Computed values

Crystal & Case & Functional & WBI of the Ga–O bond to the leaving group & Charge of the central Ga in Knizia's intrinsic atomic orbital scheme [e] & IAO charge on the leaving O [e] \\
\hline
second intermediate in the aqueous cleavage of the Ga-O bond of Ga(OH)2(H2O)-OSn(OH)3 (a cluster model of an oxide of In, Ga, Zn or Sn, such as IGZO or ITO) by HF2⁻ & 3 further explicit waters, etchant at 1 mol/L, a path on which the metal first binds the new group; at this point: with the bond whole and a new group other than water on the metal & ωB97M-V/SMD//B3LYP-D4 & 0.44 & 1.36 & -0.85 \\